Computed values

Calculations on the H2/Rh(111) adsorption system with rev-vdW-DF2 yield a change in zero-point vibrational energy (ZPVE) upon adsorption of 0.07 eV, a q_Bader(ads) of 0.02 e, an adsorption-induced work function change at a coverage of one adsorbate per 1.01 nm² of -0.20 eV and a maximum harmonic vibrational wavenumber of the adsorbate of 2208 cm-1. With rev-vdW-DF2, we obtain for CH3CH2I adsorbed on Mo(110) a change in zero-point vibrational energy (ZPVE) upon adsorption of -0.02 eV, a q_Bader(ads) of -0.10 e, an adsorption-induced work function change at a coverage of one adsorbate per 1.12 nm² of -0.81 eV and a maximum harmonic vibrational wavenumber of the adsorbate of 3040 cm-1. With rev-vdW-DF2, we obtain for CH3 adsorbed on the Al-terminated (110) surface of γ-TiAl a change in zero-point vibrational energy (ZPVE) upon adsorption of 0.12 eV, a q_Bader(ads) of -0.73 e, an adsorption-induced work function change at a coverage of one adsorbate per 1.37 nm² of 0.15 eV and a maximum harmonic vibrational wavenumber of the adsorbate of 2998 cm-1. Calculations on Cu(hfac)2 adsorbed on Al-terminated θ-CuAl2(001) (hfac: hexafluoroacetylacetonate) with rev-vdW-DF2 yield a change in zero-point vibrational energy (ZPVE) upon adsorption of -0.1 eV, a q_Bader(ads) of -4.99 e, an adsorption-induced work function change at a coverage of one adsorbate per 1.83 nm² of 0.68 eV and a maximum harmonic vibrational wavenumber of the adsorbate of 3100 cm-1. Calculations on SiF3I on the Si-terminated (111) surface of CoSi2 with rev-vdW-DF2 yield a change in zero-point vibrational energy (ZPVE) upon adsorption of 0.02 eV, a q_Bader(ads) of -0.03 e, an adsorption-induced work function change at a coverage of one adsorbate per 1.12 nm² of -0.01 eV and a maximum harmonic vibrational wavenumber of the adsorbate of 944 cm-1. Calculations on CH3CH2CH2CH3 adsorbed on Al/Ir-terminated IrAl(110) with rev-vdW-DF2 yield a change in zero-point vibrational energy (ZPVE) upon adsorption of -0.03 eV, a q_Bader(ads) of -0.02 e, an adsorption-induced work function change at a coverage of one adsorbate per 1.02 nm² of -0.40 eV and a maximum harmonic vibrational wavenumber of the adsorbate of 3002 cm-1. With rev-vdW-DF2, we obtain for HI adsorbed on Ni/Si-terminated NiSi(010) (axes b < a < c) a change in zero-point vibrational energy (ZPVE) upon adsorption of 0.03 eV, a q_Bader(ads) of 0.05 e, an adsorption-induced work function change at a coverage of one adsorbate per 1.16 nm² of -0.41 eV and a maximum harmonic vibrational wavenumber of the adsorbate of 1991 cm-1. With rev-vdW-DF2, we obtain for adsorbed NH3 on silicon-terminated MoSi2(10-11) (hexagonal polymorph) a change in zero-point vibrational energy (ZPVE) upon adsorption of 0.12 eV, a q_Bader(ads) of -0.01 e, an adsorption-induced work function change at a coverage of one adsorbate per 1.07 nm² of -0.83 eV and a maximum harmonic vibrational wavenumber of the adsorbate of 3390 cm-1. Calculations on CH2NH adsorbed on Ni(111) with rev-vdW-DF2 yield a change in zero-point vibrational energy (ZPVE) upon adsorption of 0.03 eV, a q_Bader(ads) of -0.39 e, an adsorption-induced work function change at a coverage of one adsorbate per 0.85 nm² of -0.78 eV and a maximum harmonic vibrational wavenumber of the adsorbate of 3361 cm-1. With rev-vdW-DF2, we obtain for SiH4 adsorbed on Co/Si-terminated CoSi(100) a change in zero-point vibrational energy (ZPVE) upon adsorption of 0.02 eV, a q_Bader(ads) of -0.16 e, an adsorption-induced work function change at a coverage of one adsorbate per 1.17 nm² of -0.18 eV and a maximum harmonic vibrational wavenumber of the adsorbate of 2142 cm-1. Calculations on the SiH2I2/Cu(111) adsorption system with rev-vdW-DF2 (remark: an adsorbate has partly split; some starts fell apart, so it may be short-lived) yield a change in zero-point vibrational energy (ZPVE) upon adsorption of -0.02 eV, a q_Bader(ads) of -0.27 e, an adsorption-induced work function change at a coverage of one adsorbate per 0.9 nm² of -0.36 eV and a maximum harmonic vibrational wavenumber of the adsorbate of 2125 cm-1. With rev-vdW-DF2, we obtain for CH2CCH2 adsorbed on Co(0001) (remark: the program warned about an electronic state) a change in zero-point vibrational energy (ZPVE) upon adsorption of 0.01 eV, a q_Bader(ads) of -0.58 e, an adsorption-induced work function change at a coverage of one adsorbate per 0.85 nm² of -0.54 eV and a maximum harmonic vibrational wavenumber of the adsorbate of 3035 cm-1. With rev-vdW-DF2, we obtain for NO on the Si-terminated (10-12) surface of TaSi2 (remark: the surface itself rearranges) a change in zero-point vibrational energy (ZPVE) upon adsorption of 0.05 eV, a q_Bader(ads) of -1.74 e, an adsorption-induced work function change at a coverage of one adsorbate per 1.53 nm² of 0.05 eV and a maximum harmonic vibrational wavenumber of the adsorbate of 893 cm-1. With rev-vdW-DF2, we obtain for cyclo[CH(CH(CH3)2)CH2CH2CH(CH3)CH2CH2] adsorbed on Ru(0001) a change in zero-point vibrational energy (ZPVE) upon adsorption of -0.14 eV, a q_Bader(ads) of 0.04 e, an adsorption-induced work function change at a coverage of one adsorbate per 1.59 nm² of -0.86 eV and a maximum harmonic vibrational wavenumber of the adsorbate of 3018 cm-1. Calculations on atomic Cl adsorbed on Ru/Si-terminated CsCl-type RuSi(110) with rev-vdW-DF2 yield a change in zero-point vibrational energy (ZPVE) upon adsorption of 0.02 eV, a q_Bader(ads) of -0.49 e, an adsorption-induced work function change at a coverage of one adsorbate per 0.97 nm² of 0.22 eV and a maximum harmonic vibrational wavenumber of the adsorbate of 222 cm-1. Calculations on CH3/C54-TiSi2(131) (Si/Ti-terminated, axis convention a < b < c) with rev-vdW-DF2 yield a change in zero-point vibrational energy (ZPVE) upon adsorption of 0.15 eV, a q_Bader(ads) of -0.68 e, an adsorption-induced work function change at a coverage of one adsorbate per 1.11 nm² of -0.20 eV and a maximum harmonic vibrational wavenumber of the adsorbate of 3024 cm-1. Calculations on CO on the Al-terminated (110) surface of Al3Ti with rev-vdW-DF2 yield a change in zero-point vibrational energy (ZPVE) upon adsorption of 0.06 eV, a q_Bader(ads) of -0.76 e, an adsorption-induced work function change at a coverage of one adsorbate per 1.4 nm² of 0.17 eV and a maximum harmonic vibrational wavenumber of the adsorbate of 1777 cm-1. Calculations on SiHF3 adsorbed on Si-terminated tetragonal WSi2(112) with rev-vdW-DF2 yield a change in zero-point vibrational energy (ZPVE) upon adsorption of 0.01 eV, a q_Bader(ads) of -0.05 e, an adsorption-induced work function change at a coverage of one adsorbate per 1.24 nm² of 0.26 eV and a maximum harmonic vibrational wavenumber of the adsorbate of 2271 cm-1. Calculations on Al(acac)I2 adsorbed on Al/Co-terminated CoAl(110) (acac: acetylacetonate) with rev-vdW-DF2 (remark: an adsorbate has partly split; some starts fell apart, so it may be short-lived) yield a change in zero-point vibrational energy (ZPVE) upon adsorption of 0.01 eV, a q_Bader(ads) of 0.25 e, an adsorption-induced work function change at a coverage of one adsorbate per 1.6 nm² of -1.39 eV and a maximum harmonic vibrational wavenumber of the adsorbate of 3125 cm-1. Calculations on HCl adsorbate on PtSi(011) with Si termination, indexed with axes b < a < c with rev-vdW-DF2 yield a change in zero-point vibrational energy (ZPVE) upon adsorption of 0.02 eV, a q_Bader(ads) of -0.07 e, an adsorption-induced work function change at a coverage of one adsorbate per 1.58 nm² of 0.20 eV and a maximum harmonic vibrational wavenumber of the adsorbate of 2523 cm-1. With rev-vdW-DF2, we obtain for SiI3CH3 adsorbed on Si-terminated ZrSi2(021) (axes c < a < b) a change in zero-point vibrational energy (ZPVE) upon adsorption of 0.01 eV, a q_Bader(ads) of -0.08 e, an adsorption-induced work function change at a coverage of one adsorbate per 0.92 nm² of -1.27 eV and a maximum harmonic vibrational wavenumber of the adsorbate of 3036 cm-1. Calculations on CO2/RhAl(110) with mixed Al/Rh termination with rev-vdW-DF2 yield a change in zero-point vibrational energy (ZPVE) upon adsorption of -0.01 eV, a q_Bader(ads) of -1.31 e, an adsorption-induced work function change at a coverage of one adsorbate per 1.01 nm² of 0.40 eV and a maximum harmonic vibrational wavenumber of the adsorbate of 1305 cm-1. With rev-vdW-DF2, we obtain for WBr4 adsorbed on W(110) (remark: some starts fell apart, so it may be short-lived) a change in zero-point vibrational energy (ZPVE) upon adsorption of 0.02 eV, a q_Bader(ads) of -1.26 e, an adsorption-induced work function change at a coverage of one adsorbate per 1.14 nm² of -0.56 eV and a maximum harmonic vibrational wavenumber of the adsorbate of 211 cm-1. Calculations on SiCl3I on the Si-terminated (10-12) surface of NbSi2 with rev-vdW-DF2 yield a change in zero-point vibrational energy (ZPVE) upon adsorption of 0.01 eV, a q_Bader(ads) of -0.08 e, an adsorption-induced work function change at a coverage of one adsorbate per 1.53 nm² of -0.28 eV and a maximum harmonic vibrational wavenumber of the adsorbate of 572 cm-1. With rev-vdW-DF2, we obtain for C2H2 adsorbed on Si-terminated Mo3Si(110) a change in zero-point vibrational energy (ZPVE) upon adsorption of 0.08 eV, a q_Bader(ads) of -1.30 e, an adsorption-induced work function change at a coverage of one adsorbate per 1.35 nm² of -0.16 eV and a maximum harmonic vibrational wavenumber of the adsorbate of 3017 cm-1. With rev-vdW-DF2, we obtain for atomically adsorbed chlorine on the silicon-terminated (210) face of HfSi (indexed with b < c < a) a change in zero-point vibrational energy (ZPVE) upon adsorption of 0.03 eV, a q_Bader(ads) of -0.62 e, an adsorption-induced work function change at a coverage of one adsorbate per 1.07 nm² of 0.51 eV and a maximum harmonic vibrational wavenumber of the adsorbate of 302 cm-1. With rev-vdW-DF2, we obtain for SiCl4 adsorbed on Si-terminated TiSi(210) (axes b < c < a) a change in zero-point vibrational energy (ZPVE) upon adsorption of 0.02 eV, a q_Bader(ads) of -0.10 e, an adsorption-induced work function change at a coverage of one adsorbate per 0.97 nm² of -0.41 eV and a maximum harmonic vibrational wavenumber of the adsorbate of 591 cm-1. With rev-vdW-DF2, we obtain for TiI4 adsorbed on Si/Ti-terminated Ti5Si3(0001) (remark: the program warned about an electronic state; some starts fell apart, so it may be short-lived) a change in zero-point vibrational energy (ZPVE) upon adsorption of 0.01 eV, a q_Bader(ads) of -0.83 e, an adsorption-induced work function change at a coverage of one adsorbate per 1.44 nm² of -0.08 eV and a maximum harmonic vibrational wavenumber of the adsorbate of 254 cm-1. Calculations on the cyclo[CH2CH2CH2CHCH] ring adsorbed on Si-terminated IrSi(011) (b < a < c setting) with rev-vdW-DF2 yield a change in zero-point vibrational energy (ZPVE) upon adsorption of 0.04 eV, a q_Bader(ads) of -1.14 e, an adsorption-induced work function change at a coverage of one adsorbate per 1.57 nm² of -0.24 eV and a maximum harmonic vibrational wavenumber of the adsorbate of 2984 cm-1. Calculations on cyclo[CH2CH2CH2CH2CH2CH2](ads) on Mo5Si3(110), Si-terminated with rev-vdW-DF2 yield a change in zero-point vibrational energy (ZPVE) upon adsorption of 0 eV, a q_Bader(ads) of -0.07 e, an adsorption-induced work function change at a coverage of one adsorbate per 1.01 nm² of -0.17 eV and a maximum harmonic vibrational wavenumber of the adsorbate of 2955 cm-1. With rev-vdW-DF2, we obtain for the C6H6/Ir(111) adsorption system a change in zero-point vibrational energy (ZPVE) upon adsorption of 0 eV, a q_Bader(ads) of -0.10 e, an adsorption-induced work function change at a coverage of one adsorbate per 1.03 nm² of -1.18 eV and a maximum harmonic vibrational wavenumber of the adsorbate of 3051 cm-1. With rev-vdW-DF2, we obtain for HCHO adsorbed on Al-terminated Al3Ta(110) a change in zero-point vibrational energy (ZPVE) upon adsorption of 0.08 eV, a q_Bader(ads) of -1.54 e, an adsorption-induced work function change at a coverage of one adsorbate per 1.4 nm² of 0.02 eV and a maximum harmonic vibrational wavenumber of the adsorbate of 2943 cm-1.